Calculations on the third transition state in the aqueous cleavage of the B-O bond of BF2-OSi(OH)3 (a cluster model of borosilicate glass) by OH⁻ with N(CH3)4⁺ (3 further explicit waters, etchant at 1 mol/L, its parts already together, associative path; at this point: B-O breaks) with ωB97M-V/SMD//B3LYP-D4 yield a B–O(leaving group) Wiberg bond index of 0.33, an IAO partial charge of the central B of 0.97 e and an IAO charge q(O) of the leaving atom of -0.83 e.
Calculations on the transition state in the aqueous cleavage of the B-O bond of [BF3-OSiH3]⁻ (a cluster model of borosilicate glass) by acid hydrolysis with H3O⁺ (3 further explicit waters, etchant at 1 mol/L, direct path with no adduct; at this point: B-O forms, B-O breaks and H transfer) with ωB97M-V/SMD//B3LYP-D4 yield a B–O(leaving group) Wiberg bond index of 0.11, an IAO partial charge of the central B of 1.15 e, an IAO charge q(O) of the leaving atom of -0.90 e and a Wiberg bond order of the B–O bond being formed of 0.13.